DFT results

[PBEsol] CoIrNiRh(11-20) surface [R3m, no. 160], film thickness 7.9 Å: surface energy per unit area = 2.86 J/m²
[PBEsol] AsCaIn(1 1 0) surface [P4/nmm, no. 129], film thickness 11.7 Å: surface energy per unit area = 0.45 J/m²
[PET-MAD-S 1.6 (machine-learned potential)] CHfNTa(11-20) surface [R-3m, no. 166], film thickness 4.8 Å: surface energy per unit area = 3.36 J/m²
[PBEsol] HfTiNbSi6 [Imm2], (110) surface, 9.1 Å film: surface energy per unit area = 1.70 J/m²
[PET-OMat-S (machine-learned potential)] Cu2PdSc2(1 0 1) surface [I4/mmm, no. 139], film thickness 9.6 Å: surface energy per unit area = 1.57 J/m²
[PBEsol] GaP(0 0 1) surface [P42/mnm, no. 136], film thickness 3.8 Å: surface energy per unit area = 0.68 J/m²; vs measured: GaP (zinc-blende, F-43m): surface energy 1.9 J/m² ((110) face)
[rev-vdW-DF2] TaTcIrAl [F-43m], (110) surface, 8.7 Å film (remark: doubtful: it includes the strain energy of another functional's geometry): surface energy per unit area = 2.91 J/m²
[r²SCAN+D3(BJ)-ATM] RbKC2 [Pnma], (010) surface, 8.6 Å film: surface energy per unit area = 0.36 J/m²
[HSEsol] BrCsI2(0 0 1) surface [Pnma, no. 62], film thickness 14.5 Å (remark: doubtful: it includes the strain energy of another functional's geometry): surface energy per unit area = 0.09 J/m²
[r²SCAN] CuHfRhZn(1 1 0) surface [F-43m, no. 216], film thickness 6.6 Å: surface energy per unit area = 1.70 J/m²
[PBEsol] Fe2Ge2Yb(1 0 0) surface [I4/mmm, no. 139], film thickness 3.9 Å: surface energy per unit area = 1.64 J/m²
[MACE-MPA-0+D3(BJ) (machine-learned potential)] O2SrZn(10-10) surface [P3121, no. 152], film thickness 11.4 Å: surface energy per unit area = 1.24 J/m²